Calculated properties

Within rev-vdW-DF2//r2SCAN+rVV10, the reaction O-H* + HfCl4 → O-HfCl3* + HCl on amorphous Si2N2O functionalized with NH2 at 1.7/nm², OH at 3.4/nm² and NH at 3.4/nm² (cell footprint 1.18 nm²) (remark: not checked against measurements; its edge-sharing tetrahedra may be unusually reactive; one patch of a glass that a learned potential made; the adsorbed by-product has given its proton to another atom; the slab has a lower form) is found to have a reaction energy (from the separated reactants to the adsorbed products) of -0.95 eV and a desorption energy of the gaseous product of 0.66 eV.

Within PBEsol ΔSCF on HSE06 geometries, a Hf atom (bonded to 7 O at 1.91 to 2.29 Å; 1.7 Å into the amorphous HfO2 from the interface) in a stack of HfO2 on Ge(001) (remark: atoms' shifts narrowly missed their lab check; one small model of the interface; the frozen core made Hf's shifts 21% too large in test molecules) is found to have a core-level Hf 4f binding-energy shift (relative to the mean line inside the amorphous HfO2) of -0.49 eV, an initial-state part of the Hf 4f shift (relative to the mean line inside the amorphous HfO2) of -0.35 eV and a final-state (screening) part of the Hf 4f shift (relative to the mean line inside the amorphous HfO2) of -0.14 eV.

Within HISS + transition-state theory with a kT/h prefactor, a Si dangling bond (three O back bonds) near the interface of SiO2 with the polar faces of 4H-SiC (4.6 Å into the amorphous SiO2 from interface 1, the Si face, (0001), of 4H-SiC against SiO2, total charge 0, reaction: Si• + HF → Si-F + H) (remark: one path at one site in one model; the released atom ends up bonded, not free; an end point may not be fully relaxed; more than one step, with one saddle converged; not checked against measurements) is found to have a log10 of the zero-point-corrected reverse rate per second (at 125 °C) of -42.5 and a log10 of the zero-point-corrected reverse rate per second (at 400 °C) of -19.6.

Within r2SCAN + harmonic transition-state theory, O migration by the interstitial mechanism in Ru (P63/mmc) (in the fastest direction, along [001], under 1 bar of O2, as if the solution stayed dilute and no compound formed) (remark: this method missed its lab check on diffusivities; reaching this path from the most stable site may cost more) is found to have a log10 of the permeability in atoms/(m s) (100 °C) of -14.0, a log10 of the permeability in atoms/(m s) (400 °C) of 0.1 and a log10 of the permeability in atoms/(m s) (800 °C) of 6.7.

Within one-shot HSE06 on r2SCAN+rVV10 orbitals and geometries, a freestanding (100)-oriented Hf0.5Zr0.5O2 thin film 6 cation layers thick, cut from the ferroelectric orthorhombic Pca2_1 phase (polar axis c, Hf and Zr in alternate planes, with 1 × (3 O replaced by 2 N) on each face per 26 Å² cell) (remark: this method missed its lab check; the k-mesh can miss a band edge) is found to have an ionisation energy (from the bulk band edge, polarization's positive face) of 8.66 eV and an ionisation energy (from the bulk band edge, polarization's negative face) of 8.92 eV.

Within optB88-vdW//r2SCAN+rVV10, the reaction O-[C5H13O2Si]* + MoO2Cl2 → O-MoOCl2(O[C5H13O2Si])* at a full inhibitor layer of trimethoxy(propyl)silane (bound by Si(nPr)(OMe)3 + H* → SiC5H13O2* + CH4O; 2.5 per nm²) on amorphous HfO2 with 6.7 OH/nm² (cell footprint 1.19 nm²) (remark: not checked against measurements; an unconfirmed saddle; one patch of a glass that a learned potential made) is found to have a transition-state energy (relative to the separated reactants) of 0.66 eV and an activation barrier (from the adsorbed state) of 1.18 eV.

Within LAK on r2SCAN geometries, an O atom (bonded to 1 In and 3 Zn at 1.96 to 2.12 Å) in In-Ga-Zn oxide (amorphous, 2:1:3 metal atomic ratio) (no defects, quench #1) (remark: such values missed their lab check; a learned potential made the glass) is found to have a quadrupole coupling C_Q of ¹⁷O of 1.45 MHz.

Within DD-r2SCAN, interstitial N in InGaZnO4 (P2/m) (with its cations ordered, net spin 0 μB at charge +5 and 1 μB at charge +4) (remark: one charge is never the lowest (negative U); an unsure charge correction) is found to have a transition level above valence band (+5/+4) of 0.70 eV and a transition level below conduction band (+5/+4) of 3.38 eV.

Within rev-vdW-DF2, an ordered monolayer of the thiol C11H24S (R-SH → RS* + ½ H2, R = undecyl) on unmodified copper (100) (Γ = 3.94 molecules nm⁻², 1/cell) (remark: this kind of calculation missed its lab check; without the metal adatoms that real thiolates bind; such tilts were far too large) is found to have a tilt of the tails from the surface normal of 48 degrees.

Within RPBE//rev-vdW-DF2, the reaction Al(N(CH3)2)(C2H5)* → Al(N(CH3)2)* + C2H5* on Al-terminated γ-TiAl(110) is found to have an activation barrier from the adsorbed reactant of 0.74 eV.

An O atom (of a hydroxyl; neighbours Zn at 1.96 Å (which has 4 O), Zn at 2.10 Å (5 O), Zn at 2.13 Å (4 O); H at 0.981 Å; 0.98 Å from the defect) at interstitial H (charge +1; as a hydroxyl; nearest metals Zn at 2.5 Å, Zn at 2.5 Å, Zn at 2.6 Å, Zn at 2.6 Å and Zn at 2.6 Å) in amorphous In-Zn oxide (In:Zn = 1:3) was studied in r2SCAN (remark: such values missed their lab check; a learned potential made the glass; includes a lasting rearrangement of the glass), where its quadrupole coupling C_Q of ¹⁷O equals -5.90 MHz and its field-gradient asymmetry η equals 0.37.

The point defect Lu_Al in Al2Lu (Fd-3m, cubic) was studied in PBEsol + dilute-defect thermodynamics (remark: not checked against measurements), where its effective formation energy at low temperature (stoichiometric crystal) equals 1.53 eV.

Within r2SCAN on r2SCAN+rVV10 geometries, the reaction Si-C + H2 → Si-H + H-C of one molecule with one Si-C bond in hydrogenated amorphous silicon carbonitride (SiCN:H) with 39% H (modelled as Si36N22C28H54) (lowest found in a search over such bonds) (remark: the same calculation in r2SCAN+rVV10 missed its lab check on reaction energies; the glass is a bond-switching model) is found to have a reaction energy (from the free gas and the empty glass, negative if favourable) of -1.06 eV.

the gas-phase reaction GeCl3(NEtMe) → GeHCl3 + MeN=CHMe was studied in ωB97M(2)//PBE0-D3(BJ) (remark: not checked against measurements), where its activation enthalpy at 298 K (one step) equals 280.1 kJ/mol.

Interstitial Ti diffusion in 3C-carborundum (path: the lowest for long-range travel, charge +4) was studied in r2SCAN (remark: not checked against measurements), where its lowest principal value of the saddle's elastic dipole less the ground state's orientation average (positive if it expands the crystal) equals -16.4 eV, its middle principal value of the saddle's elastic dipole less the ground state's orientation average (positive if it expands the crystal) equals 9.4 eV and its highest principal value of the saddle's elastic dipole less the ground state's orientation average (positive if it expands the crystal) equals 9.4 eV.

Within HSE06, the C_Si–C_Si pair in beta-trisilicon tetranitride (charge -1, spin 1/2, about C1 symmetry, nucleus: C with 3 N at 1.45 to 1.47 Å, part of the defect and with the most spin) (remark: this charge is never the stable one) is found to have an isotropic ¹³C hyperfine coupling a of 257 MHz, an axial ¹³C hyperfine coupling b (A∥ = a + 2b) of 73.8 MHz, a net spin on the atom (in its Voronoi cell) of 0.649 electrons, a net s spin on the atom (in its PAW sphere) of 0.048 electrons and a net p spin on the atom (in its PAW sphere) of 0.385 electrons.

Within harmonic transition-state theory on rev-vdW-DF2, the loss of one H atom from adsorbed CHCHCHCCHCHO to the Ir(111) surface, leaving CHCHCHCCHCO* and H* (remark: this method missed its lab check on barriers) is found to have a log10 of the forward rate constant in s⁻¹ (200 °C) of 11.4, a log10 of the forward rate constant in s⁻¹ (300 °C) of 11.6, a log10 of the forward rate constant in s⁻¹ (400 °C) of 11.8 and a log10 of the backward rate constant in s⁻¹ (300 °C, per site at unit coverages) of 6.6.

the gas-phase ligand exchange Sc(N(CH3)2)3 + AlH3 → ScH(N(CH3)2)2 + AlH2(N(CH3)2) was studied in PBE0-D3(BJ)//ωB97X-D3(BJ) (remark: not checked against measurements), where its reaction enthalpy at 298 K equals 1.5 kJ/mol.

the aqueous reaction of HBr with Ti(OH)3-NHTi(OH)3 (a model cluster for the oxidised surface of titanium nitride) that breaks the Ti–N bond (explicit solvation by 3 extra waters, 1 molar etchant in preassociated form, bond from metal to entering group formed first) was studied in ωB97M-V/C-PCM//B3LYP-D4 (remark: this method missed its lab check; the change with temperature is unreliable; the metal has fewer neighbors than in many solids, so may react far more easily than its film; the metal may hold too few waters; ωB97M-V's barriers on metals are below measured ones; forms with a further bridge, which can be much lower, were left out), where its log10 of the Eyring rate per bond in s⁻¹ (80 °C, 1 mol/L of preassociated etchant) equals 7.8.

Within TASK, complex of one oxygen vacancy and 2 hydrogen atoms near the a-SiO2/a-InGaZnO4 interface (5.6 Å from interface 1 on the amorphous SiO2 side) (remark: one site in one model; one charge is only metastable; the same calculation in HSE06 missed its lab check) is found to have a transition level above valence band of amorphous InGaZnO4 (+2/+1) of 3.48 eV and a transition level above valence band of amorphous InGaZnO4 (+2/0) of 2.88 eV.

Within HSE06 at r2SCAN's lattice, the point defect B_i in alpha-quartz silicon dioxide (P3221, trigonal) (charge +3, C2 symmetry, local vibrational mode: the highest of 4, in a phonon gap) (remark: its lab check passed, but had no case like this) is found to have a harmonic wavenumber of 1003 cm-1.

Within r2SCAN+rVV10, the reaction Si-N + HF → Si-F + H-N of one molecule with one Si-N bond in hydrogenated amorphous silicon carbonitride (SiCN:H) with 21% H (modelled as Si46N32C26H28) (at one 1.73 Å bond picked as typical, with the attacked Si bonded to 2 N and 2 C, and the leaving N to 3 Si at angles of 121° and 122° to the bond) (remark: this method missed its lab check on reaction energies; the glass is a bond-switching model; this glass's gap and easiest reactions may be those of defects; the attacked bond doesn't fully break) is found to have a reaction energy (from the free gas and the empty glass, negative if favourable) of 0.75 eV.

Within r2SCAN+rVV10//rev-vdW-DF2, the reaction CH2CC* → CHCC* + H* on Al/Rh-terminated RhAl(110) (remark: the same calculation in rev-vdW-DF2 missed its lab check) is found to have an activation barrier from the adsorbed reactant of 1.14 eV.

The etch step (*Ge)(*GeH)(*Si)Si(OH) + HBr(g) → (*Ge)(*GeH)(*Si)SiBr + H2O(g) (HBr replacing OH) on (100) surface of Si0.5Ge0.5 whose dimers each carry OH on silicon and H on germanium, on alternate sides of the row (initial coordination shell of Si: O at 1.66 Å, Si at 2.36 Å, two Ge at 2.40 and 2.47 Å, rupture of the 1.66 Å bond, supercell area 1.22 nm²) was studied in transition-state theory on HSE06-D3(BJ)//r2SCAN+rVV10 (remark: r2SCAN+rVV10 missed its lab check on barriers; one random arrangement of the alloy), where its log10 of the rate of crossing the barrier in s⁻¹ (from the gas at 1 Torr, per free site, 25 °C) equals -2.7, its log10 of the rate of crossing the barrier in s⁻¹ (from the gas at 1 Torr, per free site, 250 °C) equals -0.7, its log10 of the rate of crossing the barrier in s⁻¹ (from the gas at 1 Torr, per free site, 600 °C) equals 0.5, its log10 of the rate constant of crossing the barrier in s⁻¹ (from the adsorbed state, 25 °C) equals -0.1, its log10 of the rate constant of crossing the barrier in s⁻¹ (from the adsorbed state, 250 °C) equals 5.2 and its log10 of the rate constant of crossing the barrier in s⁻¹ (from the adsorbed state, 600 °C) equals 8.0.